First-principles data

With HSE12s, we obtain for Ti3Ni [Cmcm, orthorhombic] a calculated VBM–CBM gap of 0.00 eV. Calculations on Y2PdAuAl4 [Amm2, orthorhombic] with r²SCAN+rVV10 yield a N(E) within ~0.2 eV of EF of 0.237 states/eV per atom. Calculations on neutral antisite Au on the Ga sublattice (Au_{Ga}) (site 3 of 3) in Y2Au3AgGa4 [P-4m2, tetragonal] (30-atom supercell, elemental reference states) with r²SCAN+SOC (remark: doubtful: it includes the strain energy of another functional's geometry) yield a formation energy of 0.71 eV. With DD-r²SCANH, we obtain for Ta substituting for Ti (site 3 of 3) in Li2Ti3O7 [P21/m] (1 in 12) a calculated energy gap between occupied and unoccupied states of 0.000 eV.